Al on Si's site next to interstitial O in diamond cubic Si in Fd-3m (charge -1, C1 but nearly Cs symmetry, local vibrational mode: the 2nd highest of 2) was studied in HSE06 at r2SCAN's lattice, where its harmonic vibrational frequency (64-site supercell, single k-point) equals 625 cm⁻¹.
Within GGA-PBEsol, the band of the antisymmetric Si-O stretch of O bonded to two Si (mixed with the bend of OH bonded to Si; one mode per cell) at the reacting site before the step O-H* + O-SiMe2(NMe2)* → (O)2SiMe2* + HNMe2 (earlier: SiMe2(NMe2)2 binds at O-H and loses NMe2 as HNMe2) on OH-terminated amorphous SiO2 (4.1 OH nm⁻²) (cell area 1.5 nm²) (remark: such values missed their lab check in r2SCAN+rVV10; one small patch, and a learned potential made the glass) is found to have a vibrational frequency in the harmonic approximation of 1028 cm⁻¹.